Task: estimate the rev-vdW-DF2//r2SCAN+rVV10 result for the reaction O-H* + Hf(NMe2)4 → O-Hf(NMe2)3* + HNMe2 (with further changes of bonds; Hf(NMe2)4 = tetrakis(dimethylamido)hafnium) on GaN(0001) with 0.75 ML OH + 0.25 ML H2O on the surface Ga atoms (supercell area of 1.05 nm²) (remark: not checked against measurements; other bonds change too; the polar slab has an unscreened field; the slab has a lower form).
Answer: reaction energy (from the separated reactants to the separated products) -3.57 eV

Q: What does transition-state theory on optB88-vdW//r2SCAN+rVV10 give for the reaction [C6H5N]H* + Hf(NMe2)4 → [C6H5N]Hf(NMe2)3* + HNMe2 (Hf(NMe2)4 = tetrakis(dimethylamido)hafnium) at a full inhibitor layer of aniline (bound by aniline → C6H6N* + H*; 3.6 per nm²), less one molecule per cell, on pristine Si–Co–Si trilayer-terminated CoSi2(111) (1.10 nm² slab cell, gas phase at 10 Pa) (remark: not checked against measurements; an unconfirmed saddle; the true top may be higher; with estimated vibrations)?
A: The Arrhenius activation energy of the reaction from the adsorbed state (250 °C) is 0.78 eV, the log10 of the rate constant of the reaction from the adsorbed state in s⁻¹ (250 °C) is -0.1 and the log10 of the reaction probability per collision (250 °C) is -8.6.

Q: What does transition-state theory on ωB97M-V//r2SCAN+rVV10 (no better than guessing on published processes) give for the initial uptake of Mo(CO)6 with no inhibitor on H-passivated Ge(100)-2×1 surface (one H per dimer atom) relative to amorphous SiO2 with 4.1 OH groups per nm² (10 Pa precursor partial pressure) (remark: r2SCAN+rVV10 missed its lab check on sticking probabilities; first steps on ideal surfaces, not a film's selectivity; one patch of a glass that a learned potential made; the slab has a lower form; this approach missed its lab check on selectivity)?
A: The log10 of the uptake rate on H-terminated Ge over that on SiO2 (150 °C) is -5.2, the log10 of the uptake rate on H-terminated Ge over that on SiO2 (250 °C) is -4.0 and the log10 of the uptake rate on H-terminated Ge over that on SiO2 (350 °C) is -3.1.

Q: What does r2SCAN+rVV10 give for the reaction MoCl5 → MoCl4* + Cl* on Ge(100) (2×1) reconstructed surface with every dimer atom capped by one H (supercell area of 1.28 nm²) (remark: this method missed its lab check on barriers; a lower path may exist)?
A: The transition-state energy (relative to the separated reactants) is 0.14 eV.

Task: estimate the transition-state theory on ωB97M-V//r2SCAN+rVV10 result for the reaction O-H* + HfCl4 → O-HfCl3* + HCl at a full inhibitor layer of pinacolborane (bound by HBpin + H* → BC6H12O2* + H2; 3.3 per nm²), less one molecule per cell, on amorphous HfO2 surface bearing 6.7 OH groups per nm² (1.19 nm² slab cell, gas phase at 10 Pa) (remark: not checked against measurements; from a constrained structure, not a true saddle; one patch of a glass that a learned potential made; the rate leaves out the wait in a deeper state, so may be far too fast; the top may be a constrained point on the way into the layer; with estimated vibrations).
Answer: log10 of the reverse rate constant in s⁻¹ (250 °C) 8.5 and log10 of the reaction probability per collision (250 °C) 0.0

Q: What does rev-vdW-DF2//r2SCAN+rVV10 give for the reaction [C5HF6O2]* + Mo(CO)6 → [C5HF6O2]Mo(CO)5* + CO at a full inhibitor layer of hexafluoroacetylacetone (enol) (bound by Hhfac → C5HO2F6* + ½ H2; 2.8 per nm²) on clean (100)-oriented TiN surface (supercell area of 1.78 nm²) (remark: not checked against measurements; from a constrained structure, not a true saddle; its electronic state is in doubt)?
A: The activation barrier (from the adsorbed state) is 5.29 eV.

Task: estimate the r2SCAN+rVV10 result for the reaction Ru(EtCp)2 → Ru(EtCp)* + EtCp* (Ru(EtCp)2 = bis(ethylcyclopentadienyl)ruthenium) on hydroxylated (0001) face of hexagonal La2O3 at an areal OH density of 10.0 nm⁻² (supercell area of 1.20 nm²) (remark: not checked against measurements; the slab has a lower form; the surface has many forms, and lower ones may exist).
Answer: reaction energy (from the separated reactants to the adsorbed products, with the surface annealed) 1.28 eV

Q: What does RPBE//r2SCAN+rVV10 give for the reaction CH3O3S* + H2 → MeSO3H + H* at a full inhibitor layer of methanesulfonic acid (bound by MeSO3H → CH3SO3* + ½ H2; 5.9 per nm²) on bare Mo(110) surface (supercell area of 1.54 nm²) (remark: r2SCAN+rVV10 missed its lab check on layers' densities and losses)?
A: The reaction energy (from the separated reactants to the adsorbed products) is 0.08 eV, the reaction energy (from the separated reactants to the separated products) is -0.18 eV and the desorption energy of the gaseous product is -0.25 eV.